Simulation summary

When the reaction Ti(OCH3)3* + CH3OH(g) → Ti(OCH3)4* + H* (on O) at a top Ti atom (originally bonded to 5 O) on bare rutile TiO2(110) (1.15 nm² cell) is calculated with ωB97M-V//r2SCAN+rVV10 (remark: not checked against measurements; a state may be metastable; sensitive to the slab's thickness), the reaction energy of the ligand's uptake is -0.81 eV.

When the reaction Al(acac)2* + F* + Sn(acac)2(g) → Al(acac)3* + SnF(acac)(g) at a top Al atom (originally bonded to 2 O and 2 F) on amorphous Al$_2$O$_3$ (7.2 F nm⁻²) (lateral cell area of 1.11 nm²) is calculated with r2SCAN+rVV10 (remark: not checked against measurements; a state may be metastable; crowded by its periodic images; one patch of a glass that a learned potential made; the surface is metastable, as it has a lower form), the reaction energy of the ligand's uptake is 0.35 eV.

When the reaction Hf(acac)2* + Cl* + Hacac(g) → Hf(acac)3* + HCl(g) at a top Hf atom (originally bonded to 4 O and 3 Cl) on chlorinated m-HfO$_2$(-111) with 9.2 Cl/nm² (lateral cell area of 1.31 nm²) is calculated with rev-vdW-DF2//r2SCAN+rVV10 (remark: not checked against measurements; a state may be metastable; crowded by its periodic images; includes the strain of a crowded layer; may include a rearrangement of the surface), the reaction energy of the ligand's uptake is 0.02 eV.

When the reaction Zr(OCH3)3* + F* + Si(CH3)3(OCH3)(g) → Zr(OCH3)4* + SiF(CH3)3(g) at a top Zr atom (originally bonded to 6 F) on β-phase ZrF$_4$(100) (lateral cell area of 1.54 nm²) is calculated with RPBE//r2SCAN+rVV10 (remark: not checked against measurements; a state may be metastable), the reaction energy of the ligand's uptake is 0.22 eV.

We ran HSE06-D3(BJ)//r2SCAN+rVV10 on the reaction Hf* + F* + HCOOH(g) → Hf(HCOO)* + HF(g) at a top Hf atom (originally bonded to 6 F) on amorphous form of HfF$_4$ (lateral cell area of 1.39 nm²) (remark: not checked against measurements; one site of one small amorphous model) and found that its reaction energy of the ligand's uptake is -0.33 eV.

When the reaction La(OiPr)* + F* + iPrOH(g) → La(OiPr)2* + HF(g) at a top La atom (originally bonded to 9 F) on LaF$_3$(0001) slab (lateral cell area of 1.33 nm²) is calculated with rev-vdW-DF2//r2SCAN+rVV10 (remark: not checked against measurements), the reaction energy of the ligand's uptake is 0.41 eV.

We ran r2SCAN+rVV10 on the reaction Al(acac)2* + F* + Sn(acac)2(g) → Al(acac)3* + SnF(acac)(g) at the added Al atom (originally bonded to 5 F) on defective α-AlF$_3$(01-12) surface with one AlF$_3$ added as an ad-unit (lateral cell area of 1.92 nm²) (remark: not checked against measurements; a state may be metastable; crowded by its periodic images) and found that its reaction energy of the ligand's uptake is -0.41 eV.

We ran ωB97M-V//r2SCAN+rVV10 on the reaction Ga(CH3)* + F* + CH4(g) → Ga(CH3)2* + HF(g) at the added Ga atom (originally bonded to 6 F) on GaF$_3$(01-12) + 1 GaF$_3$ unit (lateral cell area of 2.01 nm²) (remark: not checked against measurements; a state may be metastable) and found that its reaction energy of the ligand's uptake is 1.19 eV.

When the reaction Cu* + Cl* + Hhfac(g) → Cu(hfac)* + HCl(g) at a top Cu atom (originally bonded to 4 Cl) on CuCl$_2$(001) slab (lateral cell area of 1.67 nm²) is calculated with rev-vdW-DF2//r2SCAN+rVV10 (remark: not checked against measurements; a lower magnetic state may exist; its electronic state is in doubt), the reaction energy of the ligand's uptake is 1.35 eV.

When the reaction Zr(NMe2)2* + F* + Ga(NMe2)3(g) → Zr(NMe2)3* + GaF(NMe2)2(g) at a top Zr atom (originally bonded to already come out onto the surface, 6.4 Å from its site, and has 6 F) on fluorinated monoclinic ZrO2(-111), with 18.0 F per nm² (in a rebuilt form of the surface, 1.33 nm² cell) is calculated with r2SCAN+rVV10 (remark: not checked against measurements; includes a rearrangement of the surface; the surface has many rebuilt forms, and lower ones may exist; the surface is metastable, as it has a lower form), the reaction energy of the ligand's uptake is 0.90 eV.

When the reaction Zr* + F* + Ga(NMe2)3(g) → Zr(NMe2)* + GaF(NMe2)2(g) at a top Zr atom (originally bonded to 6 F) on β-phase ZrF$_4$(-111) (lateral cell area of 1.80 nm²) is calculated with r2SCAN+rVV10 (remark: not checked against measurements), the reaction energy of the ligand's uptake is 0.05 eV.

We ran r2SCAN+rVV10 on the reaction Ga(Me2amd)* + F* + H(Me2amd)(g) → Ga(Me2amd)2* + HF(g) (Me2amd = N,N'-dimethylacetamidinate) at a top Ga atom (originally bonded to 3 F and 2 O) on (010) surface of fluorinated β-Ga$_2$O$_3$, 11.6 F atoms/nm² (lateral cell area of 1.37 nm²) (remark: not checked against measurements; a state may be metastable; the surface is metastable, as it has a lower form) and found that its reaction energy of the ligand's uptake is 0.29 eV.

When the reaction Co* + Cl* + HBr(g) → CoBr* + HCl(g) at a top Co atom (originally bonded to 5 Cl) on CoCl$_2$(10-14) slab (lateral cell area of 1.49 nm²) is calculated with rev-vdW-DF2//r2SCAN+rVV10 (remark: not checked against measurements), the reaction energy of the ligand's uptake is -0.15 eV.

When the reaction In(Me2amd)* + F* + H(Me2amd)(g) → In(Me2amd)2* + HF(g) (Me2amd = N,N'-dimethylacetamidinate) at a top In atom (originally bonded to 6 F) on InF$_3$(01-12) slab (lateral cell area of 1.17 nm²) is calculated with r2SCAN+rVV10 (remark: not checked against measurements; a state may be metastable), the reaction energy of the ligand's uptake is 0.93 eV.

When the reaction Ga* + F* + Hacac(g) → Ga(acac)* + HF(g) at a top Ga atom (originally bonded to 3 N and 3 F) on GaN(0001), with three F for every four top Ga atoms (1.40 nm² cell) is calculated with r2SCAN+rVV10 (remark: not checked against measurements; the polar slab has an unscreened field), the reaction energy of the ligand's uptake is -1.64 eV.

We ran HSE06-D3(BJ)//r2SCAN+rVV10 on the reaction Zn* + F* + SiBr4(g) → ZnBr* + SiFBr3(g) at a top Zn atom (originally bonded to 5 F) on ZnF2(110) (1.65 nm² cell) (remark: not checked against measurements) and found that its reaction energy of the ligand's uptake is -0.91 eV.

When the reaction La(acac)2* + Cl* + Hacac(g) → La(acac)3* + HCl(g) at a top La atom (originally bonded to 8 Cl) on LaCl$_3$(10-10) slab (lateral cell area of 1.96 nm²) is calculated with HSE06-D3(BJ)//r2SCAN+rVV10 (remark: not checked against measurements), the reaction energy of the ligand's uptake is 0.30 eV.

We ran HSE06-D3(BJ)//r2SCAN+rVV10 on the reaction AlH* + F* + H2(g) → AlH2* + HF(g) at a top Al atom (originally bonded to 4 F and 2 O) on amorphous form of AlOF (restructured surface, 1.39 nm² supercell) (remark: not checked against measurements; a state may be metastable; one site of one small amorphous model) and found that its reaction energy of the ligand's uptake is 1.98 eV.

When the reaction Zn* + NMe3(g) → Zn(NMe3)* at a top Zn atom (originally bonded to 4 Cl) on delta-ZnCl$_2$ (100) (lateral cell area of 1.82 nm²) is calculated with ωB97M-V//r2SCAN+rVV10 (remark: not checked against measurements), the reaction energy of the ligand's uptake is -0.98 eV.

We ran r2SCAN+rVV10 on the reaction Sn* + CF3COOH(g) → Sn(CF3COO)* + H* (on O) at a top Sn atom (originally bonded to 5 O) on bare rutile SnO2(110) (1.29 nm² cell) (remark: not checked against measurements; sensitive to the slab's thickness) and found that its reaction energy of the ligand's uptake is -3.15 eV.

We ran r2SCAN+rVV10 on the reaction Zn* + F* + HCl(g) → ZnCl* + HF(g) at a top Zn atom (originally bonded to 4 F and 1 O) on fluorinated wz-ZnO(10-10), 11.9 F nm⁻² (lateral cell area of 1.34 nm²) (remark: not checked against measurements; the surface is metastable, as it has a lower form) and found that its reaction energy of the ligand's uptake is -0.58 eV.